Computed values

## SrGa$_{4}$S$_{7}$ in Pmn2$_{1}$, No. 31
r2SCAN results
electric field gradient V$_{zz}$ at Sr: -2.77 ×10²¹ V/m²
asymmetry parameter of the electric field gradient at Sr: 0.18
Sr quadrupolar coupling magnitude: 20.4 MHz
highest ν$_{NQR}$(Sr): 3.39 MHz

## K3Fe(CN)6 in P21/c
r2SCAN results
electric field gradient V$_{zz}$ at Fe: 11.6 ×10²¹ V/m²
asymmetry parameter of the electric field gradient at Fe: 0.39

## Ca3Ta3WN8 in R-3m
r2SCAN results
electric field gradient V$_{zz}$ at Ca: -3.31 ×10²¹ V/m²
asymmetry parameter of the electric field gradient at Ca: 0.23
Ca quadrupolar coupling magnitude: 3.26 MHz
highest ν$_{NQR}$(Ca): 0.696 MHz
electric field gradient V$_{zz}$ at Ta: -3.92 ×10²¹ V/m²
asymmetry parameter of the electric field gradient at Ta: 0.15

## C$_{26}$H$_{18}$Cl$_{6}$FeN$_{10}$S$_{2}$ in P$\bar{1}$, No. 2
r2SCAN+rVV10 results
electric field gradient V$_{zz}$ at Fe: -2.96 ×10²¹ V/m²
asymmetry parameter of the electric field gradient at Fe: 0.22
electric field gradient V$_{zz}$ at S: 21.5 ×10²¹ V/m²
asymmetry parameter of the electric field gradient at S: 0.03
S quadrupolar coupling magnitude: 36.0 MHz
highest ν$_{NQR}$(S): 18.0 MHz

## phosphorus in Pmna, No. 53
r2SCAN+rVV10 results
electric field gradient V$_{zz}$ at P: -8.02 ×10²¹ V/m²
asymmetry parameter of the electric field gradient at P: 0.08

## BaSr$_{6}$Ca$_{8}$ in R$\bar{3}$, No. 148
r2SCAN results
electric field gradient V$_{zz}$ at Ba: 1.64 ×10²¹ V/m²
asymmetry parameter of the electric field gradient at Ba: 0.00
Ba quadrupolar coupling magnitude: 9.37 MHz
highest ν$_{NQR}$(Ba): 4.69 MHz
electric field gradient V$_{zz}$ at Sr: -0.80 ×10²¹ V/m²
asymmetry parameter of the electric field gradient at Sr: 0.16

## Rb$_{2}$NaZrOF$_{5}$ in I4mm, No. 107
r2SCAN results
electric field gradient V$_{zz}$ at Rb: -2.86 ×10²¹ V/m²
asymmetry parameter of the electric field gradient at Rb: 0.88
Rb quadrupolar coupling magnitude: 9.23 MHz
highest ν$_{NQR}$(Rb): 5.17 MHz
electric field gradient V$_{zz}$ at Na: -0.53 ×10²¹ V/m²
asymmetry parameter of the electric field gradient at Na: 0.00

## Ba$_{2}$Ag$_{5}$Au$_{3}$ in Ibam, No. 72
r2SCAN results
electric field gradient V$_{zz}$ at Ba: 2.18 ×10²¹ V/m²
asymmetry parameter of the electric field gradient at Ba: 0.25
Ba quadrupolar coupling magnitude: 12.5 MHz
highest ν$_{NQR}$(Ba): 6.29 MHz